First-principles data

Compound  Case  Method  Remark  Result
reaction MoH(EtCp)* → MoH* + (EtCp)* on Mo(110)  -  r2SCAN+rVV10//rev-vdW-DF2  the same calculation in rev-vdW-DF2 missed its lab check; the saddle has no imaginary mode on a rigid slab  activation energy from the adsorbed reactant 0.49 eV
thermal ALD of Ru on Ru(0001) from Ru(dmpd)2, then O2  doses: 10 Pa for 2 s then 100 Pa for 10 s, with 5 s purges, dmpd: 2,4-dimethylpentadienyl  a mean-field microkinetic model on r2SCAN+rVV10//rev-vdW-DF2 (worse than guessing on published processes)  this model missed its lab check; the model has no sink for the precursor's carbon, so any that stays limits growth  T_low of the atomic layer deposition window, scanned from 50 to 400 °C 325 °C
amorphous HfO2 on amorphous Al2O3  O atom (bonded to 1 Al at 1.84 Å and 2 Hf at 2.08 to 2.12 Å; 2.8 Å from the defect's centre; 1.7 Å into the amorphous HfO2 from the interface) at an O vacancy (charge +1; spin moment 1 μB; 3.1 Å into the amorphous HfO2 from the interface) in a stack  HSE06 ΔSCF  atoms' shifts narrowly missed their lab check; one small model of the interface; the mean of any spin-split line  O 1s core-level shift with respect to the mean binding energy in the interior of a-HfO2 without the defect 0.75 eV
Si(100)-p(2×2) (clean, buckled dimers)  N atom (in C9H24HfN3; bonded to 2 C and Hf, and to Si of the surface) of the adsorbed product of the step Hf(NEtMe)4 → Hf(NEtMe)3* + NEtMe*, coverage 0.85 per nm²  r2SCAN ΔSCF on r2SCAN+rVV10 geometries  not checked against measurements; the product may have lower forms  nitrogen 1s core-level shift (CLS) from the N site with 2 C and one Hf as nearest neighbours in an isolated Hf(NEtMe)4 molecule 1.64 eV; initial-state component of the N 1s XPS chemical shift relative to nitrogen bonded to 2 C and Hf in gaseous tetrakis(ethylmethylamido)hafnium 3.29 eV; N 1s core-level shift (final-state part only) vs. N bonded to 2 C and Hf in gas-phase tetrakis(ethylmethylamino)hafnium -1.65 eV
amorphous Si3N4, surface groups: 4.3 NH2/nm² + 4.3 NH/nm²  reaction Ru(dmbd)(CO)3 → Ru(dmbd)(CO)2* + CO (Ru(dmbd)(CO)3 = tricarbonyl(2,3-dimethylbutadiene)ruthenium) at a full inhibitor layer of acetic acid (bound by AcOH + NH2* → C2H3O2* + NH3; 4.3 per nm²), 1.16 nm² cell  r2SCAN+rVV10  not checked against measurements; a spectator ligand has slipped on or left its metal; its edge-sharing tetrahedra may be unusually reactive; one patch of a glass that a learned potential made; the slab has a lower form  transition-state energy referenced to the reactants at infinite separation 2.01 eV; activation barrier from the adsorbed state 2.74 eV; inhibitor-induced shift in transition-state energy (inhibited minus uninhibited surface, each at its best site) 1.01 eV; energy of the adsorbed products relative to the separated reactants 1.90 eV
amorphous SiO2 with 4.1×10¹⁴ OH/cm²  reaction [C6H4N3]* + RuO4 → [C6H4N3]O2RuO2* at a full inhibitor layer of benzotriazole (bound by benzotriazole + OH* → C6H4N3* + H2O; 2.1 per nm²), less one molecule per cell,, 1.45 nm² cell, gas at 10 Pa  transition-state theory on rev-vdW-DF2//r2SCAN+rVV10  not checked against measurements; a higher saddle may lie on the way; an unconfirmed saddle; one patch of a glass that a learned potential made; the product can fall back, so it assumes a further step that takes 1 s; the reference layer relaxed to a lower form; the slab has a lower form; with estimated vibrations  log10(net TOF / s⁻¹) at 150 °C, without competing reactions -5.6; log10(net TOF / s⁻¹) at 250 °C, without competing reactions -6.9; log10(net TOF / s⁻¹) at 350 °C, without competing reactions -7.7
amorphous InGaZnO4  O atom (bonded to 3 In; 3.43 Å from the defect) at an O vacancy holding one H (charge -1; as H on metal; the missing O was bonded to 3 In and 1 Zn; nearest metals Zn at 1.6 Å, In at 2.0 Å, In at 2.3 Å, In at 2.5 Å and Ga at 3.6 Å)  r²SCAN  such values missed their lab check; a learned potential made the glass; metals trap two of the electrons, and in HSE06 such forms are almost never as stable as charge +1  ¹⁷O quadrupolar coupling constant C_Q 4.84 MHz; EFG tensor asymmetry 0.53
gas-phase reaction CoO → Co + O  -  a collision-limit estimate on CCSD(T)//PBE0-D3(BJ) with Lindemann falloff  not checked against measurements; a large T1 diagnostic; the program warned about an electronic state  log10 of the upper-bound rate coefficient in s⁻¹ (300 °C, 100 Pa N2 buffer gas) -27.1
bare Cu(111)  reaction HfCp(NMe2)3 → C11H22HfN3* + H* (by C-H scission; HfCp(NMe2)3 = (cyclopentadienyl)tris(dimethylamido)hafnium) at a full inhibitor layer of pyridine (bound by pyridine → C5H4N* + ½ H2; 4.7 per nm²), less one molecule per cell,, 1.48 nm² cell, gas at 10 Pa  transition-state theory on r2SCAN+rVV10  not checked against measurements; with estimated vibrations  Arrhenius activation energy at 250 °C, relative to the adsorbed state 1.41 eV; log₁₀ of the Arrhenius prefactor for the surface reaction starting from the adsorbed state, in s⁻¹, at 250 °C 12.7; log10 of the surface reaction rate constant relative to the adsorbed state, k in s⁻¹, T = 250 °C -0.8; log10 of the reaction probability per surface collision at 250 °C -12.1
Ge(111):Cl with a single Cl on every topmost Ge atom  surface Cl atom (bonded to Ge; level with the surface's top heavy atom; one of 9 alike)  r2SCAN+rVV10  -  interatomic distance between bonded Cl and Ge atoms 2.15 Å
amorphous HfO2 with 6.7 OH per nm²  reaction O-H* + Hf(NMe2)4 → O-Hf(NMe2)3* + HNMe2 (Hf(NMe2)4 = tetrakis(dimethylamido)hafnium) at a full inhibitor layer of trichloro(propyl)silane (bound by Si(nPr)Cl3 + H* → SiC3H7Cl2* + HCl; 2.5 per nm²), 1.19 nm² cell  ωB97M-V//r2SCAN+rVV10  not checked against measurements; a higher saddle may lie on the way; a surface atom is drawn up, over an unknown barrier; an unconfirmed saddle; one patch of a glass that a learned potential made  transition-state energy referenced to the reactants at infinite separation 0.69 eV; activation barrier from the adsorbed state 1.76 eV; inhibitor-induced shift in transition-state energy (inhibited minus uninhibited surface, each at its best site) 2.82 eV
In single atom on free-standing 1H-phase MoS2 monolayer with one Nb dopant occupying one Mo site  -  r2SCAN+rVV10  this method missed its lab check  binding energy at the global-minimum site with respect to the free atom, positive if bound 3.29 eV; saddle-point energy for permeation relative to the free atom 4.79 eV; lowest-energy-site energy with respect to bulk indium -0.64 eV; E_f of the penetration transition state (μ_In = bulk In) 7.43 eV; most favourable site energy, adatom on the perfect sheet taken as zero -1.89 eV; energy at the through-sheet saddle point with respect to an adatom on the defect-free sheet 6.19 eV